Simulation summary

[RPBE ΔSCF on r²SCAN+rVV10 geometries] bare Co(0001), surface Co atom (bonded to 9 Co, and to C of the adsorbate; 0.1 Å above the adsorbate-free surface's top heavy atom; one of 5 alike) beside the adsorbed product of the step Ru(dmbd)(CO)3 → Ru(dmbd)(CO)2* + CO* (dmbd = 2,3-dimethylbutadiene), coverage 1.19 per nm² (remark: its lab check passed, but had no case like this; the product may have lower forms; about the mean of a spin-split line): Co 2p3/2 CLS relative to the substrate component = -0.11 eV
[r²SCAN ΔSCF on r²SCAN+rVV10 geometries] adsorbate-free (111) surface of CoSi2 with Si/Co/Si as its top three atomic layers, surface Co atom (bonded to 6 Si, and to C and Al of the adsorbate; 0.1 Å below the adsorbate-free surface's top heavy atom) beside intact adsorbed AlMe3, surface coverage 0.91 nm⁻² (remark: its lab check passed, but had no case like this; at best metastable, as a reacted form is lower): Co 2p3/2 CLS relative to the substrate component = -0.16 eV, ΔBE_initial(Co 2p3/2) vs. substrate peak = 0.09 eV, final-state contribution to the Co 2p3/2 core-level shift relative to the substrate peak = -0.25 eV
[r²SCAN ΔSCF on r²SCAN+rVV10 geometries] TiN(100) (clean surface), Co atom (bonded to 4 C, and to N and Ti of the surface) of intact adsorbed CoCp(CO)2, surface coverage 0.86 nm⁻² (remark: not checked against measurements; partly dissociated, with a bond stretched by over 18%; less sure for a transition metal in a compound): core-level Co 2p3/2 binding-energy shift (relative to Co bonded to 7 C in gaseous CoCp(CO)2, after adding the adsorbate-free surface's work function) = -4.44 eV, initial-state part of the Co 2p3/2 shift (relative to Co bonded to 7 C in gaseous CoCp(CO)2, after adding the adsorbate-free surface's work function) = -1.47 eV, final-state (screening) part of the Co 2p3/2 shift (relative to Co bonded to 7 C in gaseous CoCp(CO)2, after adding the adsorbate-free surface's work function) = -2.97 eV
[HSE06 ΔSCF on r²SCAN+rVV10 geometries] amorphous SiO2 surface with Si-CH3 species at an areal density of 4.1 nm⁻², Co atom (in a molecule with no bond to the surface; bonded to 5 C and Co; one of 2 alike) of intact adsorbed dicobalt hexacarbonyl tert-butylacetylene, surface coverage 0.69 nm⁻² (remark: not checked against measurements; one small patch, and a learned potential made the glass; less sure for a transition metal in a compound): core-level Co 2p3/2 binding-energy shift (relative to Co bonded to 5 C and Co in gaseous CCTBA) = -0.91 eV
[RPBE ΔSCF on r²SCAN+rVV10 geometries] clean (111) surface of iridium, Co atom (in C6H5CoO; bonded to 6 C, and to 3 Ir of the surface) of the adsorbed product of the step CoCp(CO)2 → Co(C5H5)(CO)* + CO*, surface coverage 0.98 nm⁻² (remark: not checked against measurements; the product may have lower forms; less sure for a transition metal in a compound): core-level Co 2p3/2 binding-energy shift (relative to Co bonded to 7 C in gaseous CoCp(CO)2, after adding the adsorbate-free surface's work function) = -2.29 eV